Simulation summary

Calculations on MgAg3Au2 [R32] with DFT (r2SCAN) yield a shear modulus of 29 GPa and a modulus of elasticity in tension of 80 GPa.

Calculations on CrVO4-type TiSiO₄ with DFT (r2SCAN) yield a shear modulus of 84 GPa and a modulus of elasticity in tension of 207 GPa.

Calculations on PtZrGe [P6̄2m, hexagonal] with DFT (r2SCAN) yield a shear modulus of 51.1 GPa and a modulus of elasticity in tension of 140 GPa.

Calculations on SnAgSc [P6̄2m, hexagonal] with DFT (r2SCAN) yield a shear modulus of 42 GPa and a modulus of elasticity in tension of 108 GPa.

Calculations on ScTh₂H₆ [I4/mmm, tetragonal] with r2SCAN+rVV10 yield a shear modulus of 36 GPa and a modulus of elasticity in tension of 97 GPa.

With DFT (r2SCAN), we obtain for CoFe₃LaB₄ [Pc, monoclinic] (NSP calculation) a shear modulus of 142 GPa and a modulus of elasticity in tension of 352 GPa.

Calculations on W₄Si₈N₁₆Se₃ [P1, triclinic] with r2SCAN+rVV10 yield a shear modulus of 42 GPa.

Calculations on V₃Ti₃Ge₂B [P6̄2m, hexagonal] with DFT (r2SCAN) yield a shear modulus of 100 GPa and a modulus of elasticity in tension of 247 GPa.

With DFT (r2SCAN), we obtain for Zr₂Mg₂C [P3̄m1, trigonal] a shear modulus of 44 GPa and a modulus of elasticity in tension of 110 GPa.

With r2SCAN+rVV10, we obtain for InAuTe₂ [Ibam, orthorhombic] a shear modulus of 13.4 GPa and a modulus of elasticity in tension of 33.6 GPa.

With r2SCAN+rVV10, we obtain for alpha-AlNaO₂ [R3̄m, rhombohedral] a shear modulus of 110 GPa and a modulus of elasticity in tension of 267 GPa.

With DFT-PBE, we obtain for OsReTa₂ [Fm3̄m, cubic] a shear modulus of 124.8 GPa and a modulus of elasticity in tension of 327 GPa.

With DFT (r2SCAN), we obtain for ordered Rb₁.₅Na₀.₅BeF₄ [P3̄m1, trigonal] a shear modulus of 20 GPa and a modulus of elasticity in tension of 51 GPa.

With DFT (r2SCAN), we obtain for CeW2B6 [Immm] a shear modulus of 193 GPa and a modulus of elasticity in tension of 464 GPa.

Calculations on Sc₄GdKS₆ [P3̄m1, trigonal] with DFT (r2SCAN) yield a shear modulus of 45 GPa and a modulus of elasticity in tension of 115 GPa.

Calculations on AgPtPd₂ [R3̄m, rhombohedral] with DFT (r2SCAN) yield a shear modulus of 58 GPa and a modulus of elasticity in tension of 156 GPa.

Calculations on AuYSi [P6̄m2, hexagonal] with DFT (r2SCAN) yield a shear modulus of 49 GPa and a modulus of elasticity in tension of 127 GPa.

Calculations on ordered Hf₀.₅Zr₀.₅S [P6̄m2, hexagonal] (NSP calculation) with DFT (r2SCAN) yield a shear modulus of 97 GPa and a modulus of elasticity in tension of 239 GPa.

Calculations on Er2Rh3Si [R-3m] (no spin) with DFT-PBE yield a shear modulus of 58 GPa and a modulus of elasticity in tension of 154 GPa.

Calculations on RbP2N3Se [P21] with r2SCAN+rVV10 yield a shear modulus of 22 GPa and a modulus of elasticity in tension of 57 GPa.

Calculations on NbLiF₆ [R3̄, rhombohedral] with DFT (r2SCAN) yield a shear modulus of 18.2 GPa and a modulus of elasticity in tension of 36 GPa.

Calculations on hexagonal Li₂O₂ with DFT (r2SCAN) yield a shear modulus of 57.4 GPa and a modulus of elasticity in tension of 139 GPa.

With r2SCAN+rVV10, we obtain for Tl₄CsI₅ [R3̄m, rhombohedral] a shear modulus of 9 GPa and a modulus of elasticity in tension of 23 GPa.

With DFT-PBE, we obtain for Tm2Mg3S5 [R-3m] a shear modulus of 48 GPa and a modulus of elasticity in tension of 121 GPa.

With DFT (r2SCAN), we obtain for TcEuB₄ [Cmmm, orthorhombic] a shear modulus of 183 GPa and a modulus of elasticity in tension of 420 GPa.

With r2SCAN+U, we obtain for IrCrO₄ [Cmmm, orthorhombic] a shear modulus of 113 GPa and a modulus of elasticity in tension of 293 GPa.

With r2SCAN+rVV10, we obtain for Cs3AuO2 [P42/mnm] a shear modulus of 12 GPa and a modulus of elasticity in tension of 31 GPa.

With DFT (r2SCAN), we obtain for Mo₂AlRbO₈ [P3̄, trigonal] a shear modulus of 21.6 GPa and a modulus of elasticity in tension of 45 GPa.

With DFT (r2SCAN), we obtain for GdMgPd2 [Fm-3m] a shear modulus of 19 GPa and a modulus of elasticity in tension of 55 GPa.

With r2SCAN+rVV10, we obtain for SnCdAg₂Se₄ [Pmn2₁, orthorhombic] (NSP calculation) a shear modulus of 11 GPa and a modulus of elasticity in tension of 32 GPa.

Calculations on CeB6 [Pm-3m] with DFT-PBE yield a shear modulus of 119 GPa and a modulus of elasticity in tension of 289 GPa.

With DFT (r2SCAN), we obtain for Al₄CO₄ [Cmc2₁, orthorhombic] a shear modulus of 66 GPa and a modulus of elasticity in tension of 172 GPa.